DFT results

Q: What does HSE06 + spin-orbit coupling give for conduction electrons in Ba$_4$CaF$_{10}$ (I4/m)?
A: The maximum power factor divided by relaxation time at 300 K is 3.0 ×10¹⁰ W/(m K² s), the maximum power factor divided by relaxation time at 600 K is 8.5 ×10¹⁰ W/(m K² s) and the maximum power factor divided by relaxation time at 900 K is 15 ×10¹⁰ W/(m K² s).

Task: estimate the r2SCAN + spin-orbit coupling result for holes in Ca$_4$Hf$_4$O$_{11}$ (Pm) (remark: The undoped crystal's own electrons and holes change the coefficient by 10 μV/K or more up to 10¹⁸ per cm³ at 900 K, and the second set's often at heavier doping and lower temperature too. Those values hang on the gap, and on giving electrons and holes the same relaxation time. r2SCAN usually makes a gap too narrow. HSE06 gives these bands a gap of 1.52 eV).
Answer: maximum power factor divided by relaxation time at 300 K 3.5 ×10¹⁰ W/(m K² s), maximum power factor divided by relaxation time at 600 K 10 ×10¹⁰ W/(m K² s) and maximum power factor divided by relaxation time at 900 K 19 ×10¹⁰ W/(m K² s)

Task: estimate the r2SCAN + spin-orbit coupling result for holes in La$_6$ZnGe$_2$S$_{14}$ (P3).
Answer: maximum power factor divided by relaxation time at 300 K 4.8 ×10¹⁰ W/(m K² s), maximum power factor divided by relaxation time at 600 K 12 ×10¹⁰ W/(m K² s) and maximum power factor divided by relaxation time at 900 K 17 ×10¹⁰ W/(m K² s)

Task: estimate the HSE06 + spin-orbit coupling result for holes in wurtzite gallium monophosphide.
Answer: maximum S²σ/τ at 600 K for abs(S) ≥ 100 μV/K 20 ×10¹⁰ W/(m K² s)